Simulation summary

Calculations on tetragonal Se2SnSr (space group P4/mmm, tetragonal) with r²SCAN+rVV10 yield a Bader partial charge averaged over Sr sites of 1.50 e, a Bader partial charge averaged over Sn sites of 0.89 e and a Bader partial charge averaged over Se sites of -1.20 e.